Calculations on AlN in the flat-layer P6_3/mmc-type hexagonal structure (planarity imposed), with Zn on 16.7% and Zr on 16.7% of cation sites (-2% biaxial strain relative to the wurtzite phase's (0001) plane, one Al32Zn8Zr8N48 SQS cell) with HSE06 on r2SCAN+rVV10 geometries (remark: not checked against measurements) yield a valence-band edge referenced to that of the wurtzite film, with anion-site alignment of 0.43 eV and a conduction band minimum relative to that of the wurtzite film, aligned at the anions of -0.24 eV.